rev-vdW-DF2 run on SiF adsorbate on the Si-terminated (021) surface of ZrSi2 (axis setting c < a < b) finished: shortest bond from adsorbate Si to surface Si = 2.41 Å, d_min(Si–Zr), adsorbate Si to surface Zr = 2.94 Å, d(F–Si) in the adsorbate = 1.62 Å
rev-vdW-DF2 run on SiH2Cl adsorbed on Si-terminated CoSi2(111) precovered with 3.4 acac per nm², 1.49 nm² cell, acac: acetylacetonate (remark: the surface itself rearranges; the layer rearranges into a higher form than its reference, and a lower one may exist; the layer has a lower arrangement that the search missed) finished: shortest bond from adsorbate Si to surface Si = 2.33 Å, d(Si–H) in the adsorbate = 1.49 Å, d(Si–Cl) in the adsorbate = 2.14 Å
rev-vdW-DF2 run on SiH3SiH2SiH2 adsorbed on Ni/Si-terminated NiSi(111) precovered with 0.6 iPr-dad per nm², 1.54 nm² cell, iPr-dad: 1,4-diisopropyl-1,4-diazabutadiene finished: shortest bond from adsorbate Si to surface Si = 2.32 Å, d_min(Si–Ni), adsorbate Si to surface Ni = 2.51 Å, d_min(H–Ni), adsorbate H to surface Ni = 1.71 Å, length of the longest Si-H bond within the adsorbed species = 1.60 Å, internal Si-Si bond length of the adsorbate = 2.35 Å
rev-vdW-DF2 run on SiHI2 on Si-terminated C54 TiSi2(111) with 5.9 preadsorbed I atoms per nm², cell cross-section 1.36 nm^2 (remark: the surface itself rearranges; the layer rearranges into a higher form than its reference, and a lower one may exist; the layer has a lower arrangement that the search missed) finished: shortest bond from adsorbate Si to surface Si = 2.38 Å, length of the longest I-Si bond within the adsorbed species = 2.50 Å, d(Si–H) in the adsorbate = 1.49 Å
rev-vdW-DF2 run on SiI adsorbed on Si-terminated NbSi2(10-12) precovered with 15.6 Si per nm², 1.53 nm² cell (remark: the surface itself rearranges; an adsorbed state may be short-lived; the layer has a lower arrangement that the search missed; the layer is metastable) finished: shortest bond from adsorbate Si to surface Si = 2.46 Å, d(Si–I) in the adsorbate = 2.50 Å
rev-vdW-DF2 run on SiH3SiH2* on Si-terminated NiSi2(111) precovered by CH2CHCH2* at 5.2 nm⁻², cell cross-section 1.15 nm^2 (remark: the surface itself rearranges; the layer rearranges into a higher form than its reference, and a lower one may exist; the layer has a lower arrangement that the search missed; the search may have missed a lower arrangement of the layer) finished: shortest bond from adsorbate Si to surface Si = 2.32 Å, d_min(Si–Ni), adsorbate Si to surface Ni = 2.67 Å, d_min(H–Ni), adsorbate H to surface Ni = 1.66 Å, length of the longest Si-H bond within the adsorbed species = 1.59 Å, internal Si-Si bond length of the adsorbate = 2.37 Å